Calculated properties

According to PBEsol, C₁₂LiO₁₁TaTi₂₀ (#157) has a crystallographic density Dx of 5.15 g/cm^3, an energy relative to competing phases of 77 meV atom⁻¹ and a DOS(EF) of 0.28 per eV per atom. According to r2SCAN+rVV10, AgO₄Rh₂ (#166) has a crystallographic density Dx of 7.51 g/cm^3, an energy relative to competing phases of 105 meV atom⁻¹, a cohesive energy (E_coh) of 4.50 eV/atom and a DOS(EF) of 0.51 per eV per atom. At the r2SCAN level, B₈Ho₂OsSc (#26) shows a crystallographic density Dx of 8.52 g/cm^3, an energy relative to competing phases of 81 meV atom⁻¹ and a DOS(EF) of 0.12 per eV per atom. At the r2SCAN level, S₃₈Ta₆V₁₃W (#147) shows a crystallographic density Dx of 4.68 g/cm^3, an energy relative to competing phases of 34 meV atom⁻¹, a cohesive energy (E_coh) of 5.05 eV/atom and a DOS(EF) of 0.22 per eV per atom. According to optB86b-vdW, Cu₂DyLuO₄ (#10) has a crystallographic density Dx of 7.32 g/cm^3 and an energy relative to competing phases of 22 meV atom⁻¹. At the r2SCAN+U level, hexagonal MnO₃Sr (#194) shows a crystallographic density Dx of 5.42 g/cm^3 and an energy relative to competing phases of -31 meV atom⁻¹. At the PBEsol level, C₂IrTa₂ (#139) shows a crystallographic density Dx of 16.28 g/cm^3, an energy relative to competing phases of 94 meV atom⁻¹ and a DOS(EF) of 0.59 per eV per atom. According to r2SCAN, GaGeHf₂ (#51) has a crystallographic density Dx of 11.36 g/cm^3, an energy relative to competing phases of 39 meV atom⁻¹, a cohesive energy (E_coh) of 5.52 eV/atom and a DOS(EF) of 0.41 per eV per atom. According to r2SCAN, La₅O₁₂Ta₂ (#12) has a crystallographic density Dx of 6.98 g/cm^3, an energy relative to competing phases of 38 meV atom⁻¹ and a cohesive energy (E_coh) of 7.23 eV/atom. According to r2SCAN+rVV10, ClInS (#216) has a crystallographic density Dx of 4.05 g/cm^3, an energy relative to competing phases of 49 meV atom⁻¹ and a cohesive energy (E_coh) of 3.36 eV/atom. At the r2SCAN level, Ga₈PbS₁₆Sr₃ (#70) shows a crystallographic density Dx of 3.86 g/cm^3, an energy relative to competing phases of 0 meV atom⁻¹ and a cohesive energy (E_coh) of 4.01 eV/atom. At the r2SCAN level, H₃La₃N₄ (#160) shows a crystallographic density Dx of 5.40 g/cm^3, an energy relative to competing phases of 20 meV atom⁻¹ and a cohesive energy (E_coh) of 4.83 eV/atom. At the r2SCAN level, NaNi17CuIn36Sn5 (P1) shows a crystallographic density Dx of 8.24 g/cm^3, an energy relative to competing phases of 25 meV atom⁻¹, a cohesive energy (E_coh) of 3.28 eV/atom and a DOS(EF) of 0.21 per eV per atom. At the r2SCAN+U level, MnPt2O6 (Pnnm) shows a crystallographic density Dx of 9.71 g/cm^3 and an energy relative to competing phases of 11 meV atom⁻¹. According to r2SCAN, Sc3Hf9AsTe23 (P31m) has a crystallographic density Dx of 6.97 g/cm^3, an energy relative to competing phases of 41 meV atom⁻¹, a cohesive energy (E_coh) of 4.46 eV/atom and a DOS(EF) of 0.27 per eV per atom. At the PBEsol level, KO₄Sc₃ (#166) shows a crystallographic density Dx of 4.10 g/cm^3, an energy relative to competing phases of 104 meV atom⁻¹ and a DOS(EF) of 0.28 per eV per atom. According to r2SCAN, Hg2Nb2O7 (C2/c) has a crystallographic density Dx of 7.73 g/cm^3, an energy relative to competing phases of 30 meV atom⁻¹ and a cohesive energy (E_coh) of 5.04 eV/atom. At the r2SCAN+rVV10 level, Na2Ba3HgPo2Te2 (R-3m) shows a crystallographic density Dx of 5.89 g/cm^3, an energy relative to competing phases of 31 meV atom⁻¹ and a cohesive energy (E_coh) of 3.43 eV/atom. At the r2SCAN level, In₆Se₁₃Zn₄ (#217) shows a crystallographic density Dx of 4.66 g/cm^3, an energy relative to competing phases of 215 meV atom⁻¹ and a cohesive energy (E_coh) of 2.86 eV/atom. At the r2SCAN+U level, Ni₆O₇ (#164) shows a crystallographic density Dx of 6.44 g/cm^3. At the r2SCAN level, Ca₂Ge₂NiPd (#115) shows a crystallographic density Dx of 5.35 g/cm^3, an energy relative to competing phases of 97 meV atom⁻¹, a cohesive energy (E_coh) of 4.07 eV/atom and a DOS(EF) of 0.67 per eV per atom. According to r2SCAN+rVV10, NaO₄Ti₅ (#160) has a crystallographic density Dx of 4.77 g/cm^3, an energy relative to competing phases of 50 meV atom⁻¹, a cohesive energy (E_coh) of 5.99 eV/atom and a DOS(EF) of 0.25 per eV per atom. According to r2SCAN+U, Fe₂LuO₅ (#14) has a crystallographic density Dx of 6.96 g/cm^3 and an energy relative to competing phases of 37 meV atom⁻¹. At the r2SCAN level, La4Ni3O10 (Cmce) shows a crystallographic density Dx of 7.15 g/cm^3, an energy relative to competing phases of -2 meV atom⁻¹, a cohesive energy (E_coh) of 6.11 eV/atom and a DOS(EF) of 0.11 per eV per atom. Measurements on La4Ni3O10 (Fmmm) find a density of 7.16 g/cm³ (powder, 298 K, from literature cell parameters, X-ray density). According to r2SCAN, N₄Pd₂Ta₅ (#194) has a crystallographic density Dx of 14.48 g/cm^3, an energy relative to competing phases of 101 meV atom⁻¹, a cohesive energy (E_coh) of 7.08 eV/atom and a DOS(EF) of 0.40 per eV per atom. At the r2SCAN+rVV10 level, Ge4TeSe3 (R3m) shows a crystallographic density Dx of 5.56 g/cm^3, an energy relative to competing phases of 66 meV atom⁻¹ and a cohesive energy (E_coh) of 3.48 eV/atom. At the r2SCAN level, Ag₂GeHgS₂Se₂ (#1) (nonmagnetic calculation) shows a crystallographic density Dx of 6.03 g/cm^3 and a cohesive energy (E_coh) of 2.90 eV/atom. According to r2SCAN+rVV10, PbPt₂SnTi₂ (#115) has a crystallographic density Dx of 11.19 g/cm^3, an energy relative to competing phases of 31 meV atom⁻¹ and a cohesive energy (E_coh) of 5.51 eV/atom. At the r2SCAN+rVV10 level, As₃₃Ga₃₈ (#157) shows a crystallographic density Dx of 5.34 g/cm^3, an energy relative to competing phases of 66 meV atom⁻¹, a cohesive energy (E_coh) of 3.39 eV/atom and a DOS(EF) of 0.12 per eV per atom. According to r2SCAN, Al₂CaO₁₂Ta₂Zn₃ (#201) has a crystallographic density Dx of 6.87 g/cm^3, an energy relative to competing phases of 88 meV atom⁻¹ and a cohesive energy (E_coh) of 5.90 eV/atom. At the r2SCAN+rVV10 level, Ca2RuCl6 (C2/m) shows a crystallographic density Dx of 2.98 g/cm^3, an energy relative to competing phases of 95 meV atom⁻¹ and a cohesive energy (E_coh) of 4.11 eV/atom. At the r2SCAN+rVV10 level, FrDySe2 (R-3m) shows a crystallographic density Dx of 6.93 g/cm^3 and an energy relative to competing phases of -85 meV atom⁻¹.